Task: estimate the r2SCAN result for a Zn atom (bonded to 4 O; 3.44 Å from the defect) at an O vacancy (charge +2; the missing O was bonded to 1 Ga and 3 Zn; nearest metals Zn at 1.9 Å, Zn at 2.4 Å, Ga at 2.8 Å, Zn at 3.0 Å and Zn at 3.1 Å) in non-crystalline In–Ga–Zn oxide with [In]:[Ga]:[Zn] = 1:3:6 (remark: such values missed their lab check; a learned potential made the glass).
Answer: ⁶⁷Zn quadrupole coupling C_Q (eQV_zz/h) 17.7 MHz and asymmetry parameter η of the electric field gradient tensor 0.52